Computed values

| crystal | space group | method | result |
|---|---|---|---|
| Cs3Na2AgF9 | P-3m1 | r²SCAN | states at the Fermi level per eV per atom of its element (Ag 4d) 1.65; states at the Fermi level per eV per atom of its element (F 2p) 0.78 |
| CuMnZr4 | P4/mcc | r²SCAN | states at the Fermi level per eV per atom of its element (Zr 4d) 1.30; states at the Fermi level per eV per atom of its element (Mn 3d) 0.48; states at the Fermi level per eV per atom of its element (Cu 3d) 0.14 |
| BaBi2Ca2O7 | I4/mmm | r²SCAN | states at the Fermi level per eV per atom of its element (Ba 5d) 0.003; states at the Fermi level per eV per atom of its element (Ca 3d) 0.014; states at the Fermi level per eV per atom of its element (Bi 6s) 0.23; states at the Fermi level per eV per atom of its element (Bi 6p) 0.051; states at the Fermi level per eV per atom of its element (O 2p) 0.16 |
| Dy3NiSi2 | Pnma | r²SCAN | states at the Fermi level per eV per atom of its element (Dy 5d) 0.51; states at the Fermi level per eV per atom of its element (Ni 3d) 0.28; states at the Fermi level per eV per atom of its element (Si 3p) 0.18 |
| B12SrY | Fm-3m | r²SCAN | states at the Fermi level per eV per atom of its element (Sr 4d) 0.083; states at the Fermi level per eV per atom of its element (Y 4d) 0.38; states at the Fermi level per eV per atom of its element (B 2p) 0.037 |
| La2Fe5B4 | Fmmm | r²SCAN | states at the Fermi level per eV per atom of its element (La 5d) 0.32; states at the Fermi level per eV per atom of its element (La 4f) 0.040; states at the Fermi level per eV per atom of its element (Fe 3d) 0.40; states at the Fermi level per eV per atom of its element (B 2p) 0.091 |
| Co2Zn3Ga7 | C2/c | r²SCAN | states at the Fermi level per eV per atom of its element (Co 3d) 0.90; states at the Fermi level per eV per atom of its element (Zn 3d) 0.007; states at the Fermi level per eV per atom of its element (Ga 4s) 0.043; states at the Fermi level per eV per atom of its element (Ga 4p) 0.25 |
| Ca2CoGa6 | P-3m1 | r²SCAN | states at the Fermi level per eV per atom of its element (Ca 3d) 0.27; states at the Fermi level per eV per atom of its element (Co 3d) 1.14; states at the Fermi level per eV per atom of its element (Ga 4s) 0.054; states at the Fermi level per eV per atom of its element (Ga 4p) 0.27 |
| Sr2MgPd4Ga3 | P-4m2 | r²SCAN | states at the Fermi level per eV per atom of its element (Sr 4d) 0.44; states at the Fermi level per eV per atom of its element (Pd 4d) 0.25; states at the Fermi level per eV per atom of its element (Ga 4s) 0.082; states at the Fermi level per eV per atom of its element (Ga 4p) 0.68 |
| Zr3TaCo8 | R3m | r²SCAN | states at the Fermi level per eV per atom of its element (Zr 4d) 0.78; states at the Fermi level per eV per atom of its element (Ta 5d) 1.59; states at the Fermi level per eV per atom of its element (Co 3d) 0.48 |
| C3Ga3Ta2Zr4 | C2/c | r²SCAN | states at the Fermi level per eV per atom of its element (Zr 4d) 0.47; states at the Fermi level per eV per atom of its element (Ta 5d) 0.48; states at the Fermi level per eV per atom of its element (Ga 4s) 0.013; states at the Fermi level per eV per atom of its element (Ga 4p) 0.14; states at the Fermi level per eV per atom of its element (C 2p) 0.036 |
| B2CoCr2 | P4/mbm | r²SCAN | states at the Fermi level per eV per atom of its element (Cr 3d) 0.84; states at the Fermi level per eV per atom of its element (Co 3d) 0.43; states at the Fermi level per eV per atom of its element (B 2p) 0.089 |
| In2NSr4 | I4_1/amd | r²SCAN | states at the Fermi level per eV per atom of its element (Sr 4d) 0.33; states at the Fermi level per eV per atom of its element (In 5s) 0.010; states at the Fermi level per eV per atom of its element (In 5p) 0.71; states at the Fermi level per eV per atom of its element (N 2p) 0.047 |
| CrFe2Pt9 | P4/mmm | r²SCAN | states at the Fermi level per eV per atom of its element (Cr 3d) 1.13; states at the Fermi level per eV per atom of its element (Fe 3d) 0.60; states at the Fermi level per eV per atom of its element (Pt 5d) 0.88 |
| B2LuOs3 | P6/mmm | r²SCAN | states at the Fermi level per eV per atom of its element (Lu 5d) 0.15; states at the Fermi level per eV per atom of its element (Lu 4f) 0.006; states at the Fermi level per eV per atom of its element (Os 5d) 0.74; states at the Fermi level per eV per atom of its element (B 2p) 0.10 |
| CuPd12Sn3 | P4/mmm | r²SCAN | states at the Fermi level per eV per atom of its element (Pd 4d) 0.73; states at the Fermi level per eV per atom of its element (Cu 3d) 0.46; states at the Fermi level per eV per atom of its element (Sn 5s) 0.14; states at the Fermi level per eV per atom of its element (Sn 5p) 0.26 |
| Bi2NbTi5 | P-4m2 | r²SCAN | states at the Fermi level per eV per atom of its element (Ti 3d) 0.68; states at the Fermi level per eV per atom of its element (Nb 4d) 0.57; states at the Fermi level per eV per atom of its element (Bi 6s) 0.006; states at the Fermi level per eV per atom of its element (Bi 6p) 0.073 |
| PScSr | P4/nmm | r2SCAN+rVV10 | states at the Fermi level per eV per atom of its element (Sr 4d) 0.37; states at the Fermi level per eV per atom of its element (Sc 3d) 0.79; states at the Fermi level per eV per atom of its element (P 3p) 0.075 |
| Al3AuHf3NiPd | P-6 | r²SCAN | states at the Fermi level per eV per atom of its element (Hf 5d) 0.48; states at the Fermi level per eV per atom of its element (Ni 3d) 0.17; states at the Fermi level per eV per atom of its element (Pd 4d) 0.14; states at the Fermi level per eV per atom of its element (Au 5d) 0.071; states at the Fermi level per eV per atom of its element (Al 3p) 0.17 |
| La4TiSn8 | Pmm2 | r²SCAN | states at the Fermi level per eV per atom of its element (La 5d) 0.48; states at the Fermi level per eV per atom of its element (La 4f) 0.089; states at the Fermi level per eV per atom of its element (Ti 3d) 1.35; states at the Fermi level per eV per atom of its element (Sn 5s) 0.029; states at the Fermi level per eV per atom of its element (Sn 5p) 0.31 |
| CoMn2S4 | C2/m | r²SCAN | states at the Fermi level per eV per atom of its element (Co 3d) 0.81; states at the Fermi level per eV per atom of its element (Mn 3d) 0.31; states at the Fermi level per eV per atom of its element (S 3p) 0.27 |
| Al4La5 | C2/m | r²SCAN | states at the Fermi level per eV per atom of its element (La 5d) 0.73; states at the Fermi level per eV per atom of its element (La 4f) 0.093; states at the Fermi level per eV per atom of its element (Al 3p) 0.31 |
| Pd9Ge2Bi | P4/mmm | r²SCAN | states at the Fermi level per eV per atom of its element (Pd 4d) 0.19; states at the Fermi level per eV per atom of its element (Ge 4s) 0.018; states at the Fermi level per eV per atom of its element (Ge 4p) 0.26; states at the Fermi level per eV per atom of its element (Bi 6s) 0.031; states at the Fermi level per eV per atom of its element (Bi 6p) 0.47 |
| Hg2IrNa3O6 | C2/m | r²SCAN | states at the Fermi level per eV per atom of its element (Hg 5d) 0.005; states at the Fermi level per eV per atom of its element (Ir 5d) 0.25; states at the Fermi level per eV per atom of its element (O 2p) 0.035 |
| GaMnTi2 | P4/mmm | r²SCAN | states at the Fermi level per eV per atom of its element (Ti 3d) 0.45; states at the Fermi level per eV per atom of its element (Mn 3d) 0.15; states at the Fermi level per eV per atom of its element (Ga 4s) 0.004; states at the Fermi level per eV per atom of its element (Ga 4p) 0.042 |
| Ti2Ni3Al | Cmmm | r²SCAN | states at the Fermi level per eV per atom of its element (Ti 3d) 0.90; states at the Fermi level per eV per atom of its element (Ni 3d) 0.44; states at the Fermi level per eV per atom of its element (Al 3p) 0.20 |
| CoIrRh | Imm2 | r²SCAN | states at the Fermi level per eV per atom of its element (Co 3d) 1.30; states at the Fermi level per eV per atom of its element (Rh 4d) 1.15; states at the Fermi level per eV per atom of its element (Ir 5d) 1.10 |
| AuPtW | P4/nmm | r²SCAN | states at the Fermi level per eV per atom of its element (W 5d) 0.53; states at the Fermi level per eV per atom of its element (Pt 5d) 0.28; states at the Fermi level per eV per atom of its element (Au 5d) 0.11 |
| Ge5Ti3V3 | C2/m | r²SCAN | states at the Fermi level per eV per atom of its element (Ti 3d) 0.65; states at the Fermi level per eV per atom of its element (V 3d) 0.76; states at the Fermi level per eV per atom of its element (Ge 4s) 0.006; states at the Fermi level per eV per atom of its element (Ge 4p) 0.049 |
| Pt3Rh4 | Imm2 | r²SCAN | states at the Fermi level per eV per atom of its element (Rh 4d) 1.62; states at the Fermi level per eV per atom of its element (Pt 5d) 1.18 |
| CHf4Mg2N | P-3m1 | r²SCAN | states at the Fermi level per eV per atom of its element (Hf 5d) 0.66; states at the Fermi level per eV per atom of its element (C 2p) 0.085; states at the Fermi level per eV per atom of its element (N 2p) 0.11 |
| Ca3GeNi3 | Cmcm | r²SCAN | states at the Fermi level per eV per atom of its element (Ca 3d) 0.38; states at the Fermi level per eV per atom of its element (Ni 3d) 0.74; states at the Fermi level per eV per atom of its element (Ge 4s) 0.052; states at the Fermi level per eV per atom of its element (Ge 4p) 0.75 |